| Compound | Space group | Case | Theory | Remark | Net spin moment of the cell [μB] | Largest spin moment on one atom [μB] |
|---|---|---|---|---|---|---|
| rock salt CaS | Fm-3m | neutral Va_Ca, 32-atom simulation cell | DFT (PBEsol) | doubtful: the moment doesn't fit the electron count, so bands are partly filled on this k-mesh | 1.178 | 0.072 |
| In2Ga3AlN6 | P3m1 | Cd substituting for Ga (site 2 of 3), 16.7% Cd | DFT (PBEsol) | doubtful | 0.450 | 0.280 |
| Cd₃Zn₃S₅Se | P3m1 | neutral Va_Zn (site 3 of 3), 36-atom simulation cell | DFT-LDA | doubtful: the moment doesn't fit the electron count, so bands are partly filled on this k-mesh | 1.548 | 0.259 |
| SrCaTi2O6 | I-42m | Bi substituting for Ca, 1 in 4 | DFT (PBEsol) | doubtful | 0.316 | 0.028 |
| ScGaAlInO₆ | R3 | Hg_Al, 1/4 substitution | DFT-LDA | - | 1 | 0.188 |
| CsKPdBr₄ | Pmmm | neutral Va_K, 28-atom simulation cell | DFT (PBE) | - | 0.989 | 0.116 |
| Si₃Sn | P-4m2 | As_Si (next to 4 Si), +1.6% (001) epitaxial strain, dopant fraction 1/24 | DFT (r2SCAN) | doubtful | 0.002 | 0.000 |
| double perovskite Sr₂CoReO₆ | - | Y_Sr, 10% Y doping | DFT (PBE) | - | 9 | 2.322 |
| GaAl₂As₃ | P3m1 | neutral Va_As (next to 3 Al and 1 Ga), +1% biaxial strain in the (0001) plane (cubic {111}), 54-atom supercell | DFT-LDA | doubtful | 0.247 | 0.035 |
| CdHgZnS₃ | P3m1 | Cu_Zn, +2% biaxial strain in the (0001) plane (indexed on the ordered cell), 1 in 4 | optB88-vdW | doubtful | 0.446 | 0.144 |
| HfZrO₄ | P-4m2 | N_O (next to 2 Hf), 25% N doping, -1% biaxial strain in the (001) plane | SCAN | - | 1 | 0.502 |
| Mg₃Zn₅O₈ | Amm2 | neutral Va_Zn (site 1 of 3), 32-atom simulation cell | DFT (PBE) | - | 2 | 0.361 |